Benchmark for Cs2NaCrF6 (Fm-3m)

Lattice constant a: lab: 8.706 Å (cubic elpasolite, high-pressure form) | calculated: r²SCAN 8.681 Å; GGA-PBE 8.832 Å; HSE06 8.76 Å